We ran LDA on HfZrS4 [P2/m] and found that its theoretical band gap is 0.57 eV. We ran AM05 on Li2VBiO6 [R3] and found that its volume is 11.2 Å³/atom. When C54 TiSi2(100) [Fddd] (6.0 Å film) is calculated with PBE, the work function is 3.96 eV. Measurements on TiSi2 (Fddd) find a work function of 3.95 eV. When Ru substituting for Ir (next to 2 Ir, 2 Ni and 6 Si) in Ir2PtNiSi4 [Pm] (1 in 8) is calculated with LDA, the density of states within about 0.4 eV of the Fermi level is 0.255 states/eV per atom.